MnPSe3 [R-3], calculated at 600 K by r2SCAN+rVV10 => median mean free path of heat carriers 18 nm, median phonon group velocity (heat-carrying modes) 2.3 km/s, median τ of heat-carrying phonons 6.2 ps
YCrSeO6 [P-31c], at 600 K by r2SCAN+U => lattice contribution to the thermal conductivity 6.1 W/(m·K), monoisotopic lattice thermal conductivity 6.1 W/(m·K), lattice thermal conductivity of a polycrystal with 100 nm grains 4.9 W/(m·K), lattice heat diffusivity 1.9 mm²/s, isochoric heat capacity Cv 3.29 MJ/(m³ K), mode-heat-capacity-weighted average anharmonic linewidth as a percentage of frequency 1.8
hexagonal-diamond Ge, conduction electrons by HSE06 + SOC => 600 K Seebeck coefficient when doped to 1e+18 carriers per cubic centimeter -332 μV/K, 600 K Seebeck coefficient when doped to 1e+19 carriers per cubic centimeter -212 μV/K, 600 K Seebeck coefficient when doped to 1e+20 carriers per cubic centimeter -153 μV/K, 600 K Seebeck coefficient when doped to 1e+21 carriers per cubic centimeter -79 μV/K
Ir3Ge7 [Im-3m], conduction electrons by r2SCAN + SOC (remark: The undoped crystal's own electrons and holes change the coefficient by 10 μV/K or more up to 10²⁰ per cm³ at 300 K, up to 10²¹ at 600 K and up to 10²¹ at 900 K, and the second set's often at heavier doping and lower temperature too. Those values, of which some even have their sign reversed, hang on the overlap, and on giving electrons and holes the same relaxation time. HSE06 gives these bands no gap) => 600 K Seebeck coefficient when doped to 1e+18 carriers per cubic centimeter 43 μV/K, 600 K Seebeck coefficient when doped to 1e+19 carriers per cubic centimeter 43 μV/K, 600 K Seebeck coefficient when doped to 1e+20 carriers per cubic centimeter 39 μV/K, 600 K Seebeck coefficient when doped to 1e+21 carriers per cubic centimeter -29 μV/K